Simulation summary

According to GGA-PBEsol, the Li-Ba-Al compound LiBaAl₃ (#107) has a density ρ of 3.22 g/cm3 and a density of states at the Fermi level of 0.51 per eV per atom.

At the r²SCAN level, beryllium aluminum sulfide (BeAl₂S₄) (#121) shows a density ρ of 2.36 g/cm3, an energy relative to competing phases of -12 meV/atom and a crystal binding energy relative to isolated atoms of 4.51 eV per atom.

According to r2SCAN+U, lithium nickel oxide (LiNi₂O₄) (#74) has a density ρ of 4.84 g/cm3 and an energy relative to competing phases of -14 meV/atom.

At the r²SCAN level, Sc2O3 (R-3c) shows a density ρ of 3.92 g/cm3, an energy relative to competing phases of 37 meV/atom and a crystal binding energy relative to isolated atoms of 7.14 eV per atom. Experimentally, Sc2O3 (Ia-3) has a cohesive energy of 7.07 eV per atom (heats of formation). Experimentally, Sc2O3 (cubic, Ia-3) has a density of 3.85 g/cm³.

According to r²SCAN, lithium palladium hydride (Li₂PdH₃) (#139) has a density ρ of 4.19 g/cm3, an energy relative to competing phases of 73 meV/atom, a crystal binding energy relative to isolated atoms of 2.72 eV per atom and a density of states at the Fermi level of 0.14 per eV per atom.

At the GGA-PBEsol level, Rb2KTbF6 (R3) shows a density ρ of 4.00 g/cm3.

According to r²SCAN, sodium metasilicate (#36) has a density ρ of 2.65 g/cm3, an energy relative to competing phases of -52 meV/atom and a crystal binding energy relative to isolated atoms of 5.11 eV per atom. Experimentally, it has a density of 2.614 g/cm³.

According to r²SCAN, sodium niobium molybdenum boride (NaNbMoB₆) (#160) has a density ρ of 5.64 g/cm3, a crystal binding energy relative to isolated atoms of 5.99 eV per atom and a density of states at the Fermi level of 0.08 per eV per atom.